Si2GeO6 (C222), +2.4% uniaxial strain along [100] / PBE+D3 / energy relative to the unstrained cell 2.742 meV/atom / uniaxial stress, positive in tension 2.561 GPa
romarchite (tin(II) oxide), biaxial ε<sub>∥</sub> = +1%, (001) plane / PBE+D3(BJ) / energy relative to the unstrained cell 1.755 meV/atom / mean in-plane stress, positive in tension 1.596 GPa
Ba<sub>3</sub>Ti<sub>2</sub>SnO<sub>9</sub> (Cmmm), -1.2% [100] uniaxial strain / rigid-ion Morse (force field) / energy relative to the unstrained cell 1.471 meV/atom / uniaxial stress, positive in tension -3.006 GPa
Sn3Si4Ge7 (R3m), +0.5% biaxial strain in the (0001) plane / GFN1-xTB (tight binding) / energy relative to the unstrained cell 0.459 meV/atom / mean in-plane stress, positive in tension 0.619 GPa
Ag5Ti2F13 (C2/m), +1.5% biaxial strain in the (001) plane, other dimensions held / PBEsol / energy relative to the unstrained cell 2.602 meV/atom / mean in-plane stress, positive in tension 2.062 GPa
SiO2 (P6522), +0.75% uniaxial strain along [0001] / PBEsol / energy relative to the unstrained cell 0.235 meV/atom / uniaxial stress, positive in tension 0.653 GPa
yttrium oxyselenide (P-3m1), +2% [0001] uniaxial strain / SevenNet-l3i5 (machine-learned potential) / energy relative to the unstrained cell 2.986 meV/atom / uniaxial stress, positive in tension 2.705 GPa
B1 lithium hydride, biaxially strained by -3% in the (111) plane, cell otherwise fixed / PBEsol / energy relative to the unstrained cell 5.970 meV/atom / mean in-plane stress, positive in tension -3.659 GPa